Compound  System  Theory  Remark  (2+/1+) charge transition level above the VBM [eV]  (2+/1+) charge transition level below the CBM [eV]
m-HfO2  H_i–Ta_Hf pair, net magnetization 0 μB (q = +2), 1 μB (q = +1), metastable geometry for q = +1  HSE  one charge is never the lowest (negative U); the pair isn't bound at some charges  4.38  1.34